First-principles data

In-Zn-O in the amorphous phase (In:Zn at. ratio 2:1), O atom (of a hydroxyl; neighbours Zn at 2.11 Å (which has 4 O), In at 2.35 Å (6 O), In at 2.44 Å (6 O); H at 0.972 Å; 0.97 Å from the defect) at interstitial H (charge +1; as a hydroxyl; nearest metals Zn at 2.4 Å, In at 2.8 Å, In at 2.8 Å, In at 2.9 Å and In at 3.2 Å), 1 eV broadening, energy scale calibrated to ZnO's measured peak by r2SCAN with a full core hole (remark: such values missed their lab check; a learned potential made the glass) => onset of the O K-edge absorption (where the cross-section reaches 0.25 Mb) 533.22 eV, centroid of the O K-edge absorption (over 528 to 548 eV) 538.91 eV, peak energy of the O K-edge absorption (1st of 3 peaks) 535.5 eV, peak energy of the O K-edge absorption (2nd of 3 peaks) 538.8 eV, peak energy of the O K-edge absorption (3rd of 3 peaks) 540.6 eV